Calculated properties

Task: estimate the GAM result for a neutral interstitial carbon atom (C_i) in Sc3Ga (Pm-3m) (in the scandium-rich limit, using a cell of 32 atoms) (remark: doubtful: it includes the strain energy of another functional's geometry).
Answer: defect formation enthalpy ΔHf -0.49 eV

Task: estimate the HISS+SOC result for a (0 0 1)-oriented surface of Lu2ZrO5 (Cmcm) (5.4 Å thick).
Answer: electron affinity χ 1.16 eV

Q: What does PET-MAD-S 1.6 (machine-learned potential) give for the (100) surface of Sr2Pd (I4/mcm) (3.7 Å film)?
A: The surface energy per unit area is 0.60 J/m^2.

Task: estimate the r2SCAN-L result for Cr4BC (I422).
Answer: average volume per atom 9.0 A^3/atom

Q: What does BLYP give for a neutral interstitial hydrogen atom (H_i) in Sc5In2AlN8 (P2/m) (periodic cell with 32 atoms)?
A: The calculated widest gap in the density of states around EF is 1.306 eV and the calculated electronic gap between occupied and empty levels is 0.000 eV.

Q: What does DFT (PBEsol) give for a (1 0 1)-oriented surface of MnFe2F8 (I-42m) (8.7 Å thick) (remark: not the ground state)?
A: The density of electronic states g(E) within roughly 0.2 eV on either side of the Fermi level is 0.658 states/eV per atom and the spin polarisation near the Fermi level is -42.31 %.

Q: What does r2SCAN+rVV10+SOC give for sulfur at the nitrogen position (S_N) (site 2 of 5) in Hf3ZrTiN5 (R3m) (1-in-20 replacement) (remark: doubtful: it includes the strain energy of another functional's geometry)?
A: The substitutional energy is 3.08 eV.

Task: estimate the DFT (PBEsol) result for Ba2UCuO6 (I4/m).
Answer: average volume per atom 14.5 A^3/atom